Relaxed structures from a DFT study of the reaction IrCl(CO)3* → IrCl(CO)2* + CO* on Si-terminated IrSi(011) (axes b < a < c) precovered with 7.6 CH3 per nm²

They can include metastable forms and reference structures, such as a clean host or a free molecule. Learned potentials proposed many of the starting structures, and made any amorphous part.

A slab (C12H36Ir48Si48), relaxed in rev-vdW-DF2 with the first 48 atoms held:
144
Lattice="13.176 0 0 -5.5698 11.9409 0 0 0 25" pbc="T T F"
Si 6.923 2.416 6
Si -0.296 2.818 6
Si 2.237 5.401 6
Si 8.194 5.803 6
Si -2.449 8.386 6
Si 3.507 8.788 6
Si 6.04 11.371 6
Si -1.179 11.774 6
Ir 0.398 0.6 6.788
Ir 4.62 2.107 6.788
Ir 8.888 3.585 6.788
Ir -0.066 5.092 6.788
Ir 4.201 6.571 6.788
Ir 8.423 8.078 6.788
Ir -0.485 9.556 6.788
Ir 3.737 11.063 6.788
Ir 6.696 0.194 7.05
Ir 10.963 1.672 7.05
Ir 2.009 3.179 7.05
Ir 6.277 4.657 7.05
Ir -2.677 6.164 7.05
Ir 1.59 7.643 7.05
Ir 5.812 9.15 7.05
Ir -3.096 10.628 7.05
Si 2.703 0.961 7.837
Si 8.66 1.364 7.837
Si 11.193 3.947 7.837
Si 3.973 4.349 7.837
Si 6.506 6.932 7.837
Si -0.713 7.334 7.837
Si 1.82 9.917 7.837
Si 7.777 10.319 7.837
Si 12.434 0.724 8.916
Si 5.215 1.126 8.916
Si 7.747 3.709 8.916
Si 0.528 4.111 8.916
Si 3.061 6.694 8.916
Si 9.018 7.096 8.916
Si -1.625 9.68 8.916
Si 4.331 10.082 8.916
Ir 10.131 0.415 9.704
Ir 1.222 1.894 9.704
Ir 5.444 3.401 9.704
Ir 9.712 4.879 9.704
Ir 0.758 6.386 9.704
Ir 5.025 7.864 9.704
Ir -3.929 9.371 9.704
Ir 0.339 10.849 9.704
Ir -1.371 2.946 9.857
Ir 2.813 4.458 9.929
Ir 7.108 5.929 9.859
Ir 2.44 8.93 9.862
Ir -2.268 11.901 9.857
Ir 7.532 1.531 9.978
Ir -1.855 7.479 10.025
Ir 6.645 10.445 10.02
Si 9.524 2.679 10.636
Si 0.163 8.612 10.648
Si 3.497 2.25 10.691
Si -1.196 5.24 10.684
Si 4.814 5.633 10.655
Si 7.285 8.207 10.719
Si 2.613 11.207 10.683
Si -4.548 11.626 10.671
Si -0.889 10.967 11.814
Si 5.177 11.265 11.847
Si 0.056 1.949 11.884
Si 5.992 2.384 11.906
Si 8.546 4.966 11.902
Si 1.336 5.363 11.874
Si 3.956 7.968 11.928
Si -3.406 8.326 11.91
Ir 10.858 1.723 12.339
Ir 6.196 4.727 12.386
Ir 1.571 7.704 12.395
Ir -3.201 10.677 12.368
Ir 6.715 0.114 12.517
Ir 2.001 3.128 12.634
Ir -0.604 4.202 12.643
Ir 3.593 5.697 12.637
Ir 4.09 1.217 12.672
Ir 8.203 2.681 12.731
Ir -2.691 6.107 12.708
Ir 7.846 7.192 12.705
Ir -1.143 8.656 12.675
Ir 3.217 10.183 12.71
Ir 7.346 11.645 12.785
Ir 5.804 9.126 12.876
Si 0.904 9.812 13.242
Si 9.006 0.514 13.303
Si 1.859 0.793 13.609
Si 4.332 3.513 13.583
Si 10.331 3.778 13.592
Si -0.313 6.483 13.57
Si 5.567 6.753 13.671
Si 8.153 9.467 13.665
C 1.493 3.596 14.672
C -1.001 9.462 14.711
C 12.382 0.374 14.77
C 7.7 2.894 14.822
C 10.004 6.449 14.767
H -1.342 10.502 14.774
H 11.299 0.243 14.891
H -0.575 1.435 14.941
H 6.746 2.368 14.924
H 0.419 3.433 14.873
H 1.722 4.651 14.852
H -3.126 7.524 14.941
C 5.145 9.454 14.887
H 8.986 6.102 15.015
H 4.879 10.51 15.009
H 7.59 3.944 15.124
H 4.262 8.85 15.141
H -1.699 8.803 15.246
H -0.045 9.374 15.274
H 2.052 2.992 15.387
H -2.473 5.958 15.449
C 0.043 6.479 15.445
C 2.145 0.605 15.482
H 8.433 2.4 15.468
C 4.463 3.518 15.481
C 10.581 3.546 15.469
C 8.476 9.291 15.539
H 7.329 11.718 15.527
C 5.658 6.564 15.56
H 1.087 6.79 15.604
H 5.943 9.222 15.6
H 3.193 0.871 15.685
H 10.585 2.467 15.678
H -1.606 3.945 15.74
H -3.543 11.485 15.731
H 5.498 3.665 15.801
H 6.075 5.573 15.773
H -3.637 9.423 15.783
H 4.113 2.572 15.911
H 3.857 4.337 15.894
H -0.094 5.487 15.894
H 8.175 8.293 15.881
H 4.672 6.636 16.043
H -0.606 7.184 15.979
H 6.318 7.315 16.01
H 1.495 1.19 16.143
H 9.831 4.028 16.108
H 7.907 10.033 16.116
